## AlRh₇Ni₆Ag₂ intermetallic (I-42m)
r²SCAN results
remark: doubtful: it includes the strain energy of another functional's geometry
energy of mixing ΔE_mix (reference states: Al₄Ni₃Ag and Rh₄Ni₃Ag, both in space group P-4m2): -88.24 meV atom⁻¹